Task: estimate the r2SCAN result for Ba2CuO3 [Immm].
Answer: ρ_calc 6.27 g/cm3, E_hull (compound itself excluded from the hull) -25 meV per atom and E_coh per atom 4.92 eV per atom

Task: estimate the r2SCAN result for ZrSb [P213].
Answer: ρ_calc 7.75 g/cm3, E_hull (compound itself excluded from the hull) 9 meV per atom, E_coh per atom 4.92 eV per atom and density of states at the Fermi level 0.44 per eV per atom

Q: What does r2SCAN+rVV10 give for chalcopyrite BeSnAs2?
A: The ρ_calc is 5.24 g/cm3, the E_hull (compound itself excluded from the hull) is -77 meV per atom and the E_coh per atom is 3.62 eV per atom.

Experiment gives CdV2O6 (C2/m) a density of 4280 kg/m³.
Task: estimate the r2SCAN result for brannerite CdV2O6.
Answer: ρ_calc 4.80 g/cm3, E_hull (compound itself excluded from the hull) -11 meV per atom and E_coh per atom 5.35 eV per atom

Task: estimate the r2SCAN result for Sc3Ni2In4 [P-6].
Answer: ρ_calc 6.84 g/cm3, E_hull (compound itself excluded from the hull) -28 meV per atom, E_coh per atom 3.98 eV per atom and density of states at the Fermi level 0.26 per eV per atom

Q: What does r2SCAN give for Ca3LaAu2 [P21/m]?
A: The ρ_calc is 6.14 g/cm3, the E_hull (compound itself excluded from the hull) is 28 meV per atom, the E_coh per atom is 3.45 eV per atom and the density of states at the Fermi level is 0.85 per eV per atom.

Q: What does r2SCAN+rVV10 give for La2O2Se [P-3m1]?
A: The ρ_calc is 6.27 g/cm3, the E_hull (compound itself excluded from the hull) is -113 meV per atom and the E_coh per atom is 6.80 eV per atom.

Q: What does r2SCAN give for Nb5GaSn2 [I4/mcm]?
A: The ρ_calc is 8.73 g/cm3, the E_hull (compound itself excluded from the hull) is -20 meV per atom, the E_coh per atom is 5.50 eV per atom and the density of states at the Fermi level is 0.55 per eV per atom.